DFT results

LiUO2(AsO4)·4H2O (P4/n), mobile holes (h⁺) | r2SCAN with spin–orbit coupling (remark: The holes are so heavy that they may hop rather than move in bands, which the calculation assumes) | highest power factor over relaxation time (300 K) 2.6 ×10¹⁰ W/(m K² s) | highest power factor over relaxation time (600 K) 2.1 ×10¹⁰ W/(m K² s) | highest power factor over relaxation time (900 K) 1.6 ×10¹⁰ W/(m K² s)
GaTeF (Pnnm), at 300 K | r2SCAN+rVV10 | median speed (heat carriers along the worst direction) 1.2 km/s | median lifetime (heat carriers along the worst direction) 24 ps
ZnF6 (P-1) | r2SCAN+rVV10 (remark: without LO-TO splitting) | highest zone-center phonon frequency 815 cm-1
Ag3PS4 (P-43n) | r2SCAN | powder d 13.4 pm/V | largest d with pump and harmonic polarised alike 18.3 pm/V | refractive index 2.587 | Miller ratio 0.073 pm/V